First-principles data

Ru(0001), with a quarter layer of O in hcp hollows (2×2), surface Ru atom (bonded to O and 9 Ru, and to Ti of the adsorbate; 1.2 Å below the adsorbate-free surface's top heavy atom) beside reacted TiI4 (split into ITi (on O and Ru) and 3 × I (on Ru)), coverage 0.99 per nm²; r2SCAN on r2SCAN+rVV10 geometries (remark: other products may be lower); initial-state Bader charge of Ru (no core hole): 0.00 e; final-state Bader charge of Ru, including the core-hole charge: -0.28 e